Calculated properties

1. a shorted capacitor of wurtzite Al0.67Sc0.33N (0001) between Pt(111) electrodes, 8 cation planes thick, ordered alloy with zigzag chains of the rarer cation, fcc Pt strained to fit the film, abrupt single-domain model, polarized from bottom to top, with one added H atom in the layer of cation plane 3 from the bottom, one per 55 Å², neutral cell, planes counted from the interface that the polarization points away from: r2SCAN+rVV10 (remark: not checked against measurements) LDOS at EF (cation plane 1) 0.020 per eV per cation, LDOS at EF (cation plane 2) 0.0048 per eV per cation, LDOS at EF (cation plane 3) 0.00035 per eV per cation, LDOS at EF (cation plane 4) 7.7e-05 per eV per cation, LDOS at EF (cation plane 5) 0.00027 per eV per cation, LDOS at EF (cation plane 6) 0.00062 per eV per cation